Computed values

PtPdP4 (space group P21/c, no. 14) | r2SCAN, of the electrons alone, at long wavelengths | Δn: 0.035 | refr. index: 4.663
BiSbTeSe2 (space group R3m, no. 160) | r2SCAN, of the electrons alone, at long wavelengths | Δn: 1.233 | refr. index: 4.710
BeMg2Br6 (space group P-31m, no. 162) | r2SCAN, of the electrons alone | Δn: 0.121 | refr. index: 1.852
BaCN2 (space group R-3m) | HSE06, of the electrons alone, at long wavelengths | Δn: 0.386 | refr. index: 1.734
AlScSe3 (space group R3m, no. 160) | r2SCAN, of the electrons alone, at long wavelengths | Δn: 0.245 | refr. index: 2.565
MoK2Se4 (space group P21/m, no. 11) | r2SCAN, of the electrons alone, at long wavelengths | Δn: 0.246 | refr. index: 2.292
HfRaSeS2 (space group I4/mcm, no. 140) | r2SCAN, of the electrons alone, at long wavelengths | Δn: 0.062 | refr. index: 2.863
TlSbO3 (space group P-31c, no. 163) | r2SCAN, of the electrons alone, at long wavelengths | Δn: 0.055 | refr. index: 2.060
ZrTi2S6 (space group P21/m) | r2SCAN, of the electrons alone, at long wavelengths | Δn: 1.291 | refr. index: 3.490
NbO4Cl (space group P21, no. 4) | r2SCAN, of the electrons alone, at long wavelengths | Δn: 0.565 | refr. index: 2.036
Ni2TlS3 (space group R-3m, no. 166) | r2SCAN, of the electrons alone, at long wavelengths | Δn: 0.716 | refr. index: 4.100
tin disulfide (space group Pnnm, no. 58) | r2SCAN, of the electrons alone, at long wavelengths | Δn: 0.159 | refr. index: 3.194 [lab value: SnS2 (CdI2 type, P-3m1): size of the birefringence = 0.69 (single crystal, at 690 nm); SnS2 (P-3m1): refractive index = 2.16 (at 589 nm, least principal value)]
Cd2Cl3 (space group C2/m, no. 12) | r2SCAN, of the electrons alone | Δn: 0.282 | refr. index: 1.853
Li2HgOCl2 (space group Cmc21) | r2SCAN, of the electrons alone, at long wavelengths | Δn: 0.176 | refr. index: 1.774
tellurium dioxide (space group P21/c, no. 14) | r2SCAN, of the electrons alone | Δn: 0.341 | refr. index: 2.189 [lab value: TeO2 (phase not stated): refractive index = 2.26 (at 633 nm, circularly polarised light); TeO2 (tellurite, Pbca): size of the birefringence = 0.35 (single crystal, at 671 nm)]
RhVO4 (space group I41md) | r2SCAN, of the electrons alone, at long wavelengths | Δn: 0.204 | refr. index: 3.970